| formula | space group | functional | long-time d-shell moment in the paramagnet (maximum over sites) [μ_B] | maximum short-time (τ = 0) d-shell moment [μ_B] | mass enhancement m*/m |
|---|---|---|---|---|---|
| WRu5Si4 | P4/mmm | PBEsol+DMFT | 0.060 | 1.445 | 1.063 |